## Al1 N2 Ti1 [No. 141], added Na atom, ordered alloy, replacing one Al, which is displaced (kick-out)
r²SCAN results
Bader charge of Na: 0.78 e
magnetic moment of Na: 0 μB
relaxation volume: 21.4 Å³
shortest Na-N distance: 2.03 Å
shortest Na-Al distance: 2.07 Å
shortest Na-Ti distance: 2.63 Å

## added Na atom in a-W39Si23N38, geometry-optimized from the largest cavities, site average
r²SCAN results
remark: a learned potential made the glass
Bader charge of Na (at the easiest hop's saddle): 0.81 e
Bader volume of Na (at the easiest hop's saddle): 7.0 Å³
magnetic moment of Na (at the easiest hop's saddle): 0 μB
distance from Na to its nearest atom (at the easiest hop's saddle): 2.16 Å

## N1 V2 [No. 162], vacancy-mediated migration of Na, substituting for V, as a complex with a vacant V site
r²SCAN results
Bader charge of Na (at the transition state): 0.77 e
magnetic moment of Na (at the transition state): 0 μB
relaxation volume (at the transition state): 2.4 Å³
shortest Na-N distance (at the transition state): 2.10 Å

## Na at an Ru site in a-Ru46W28N26, averaged over the different sites
r²SCAN results
remark: a learned potential made the glass
Bader charge of Na: 0.76 e
Bader volume of Na: 6.7 Å³
magnetic moment of Na: 0 μB
distance from Na to its nearest atom: 2.22 Å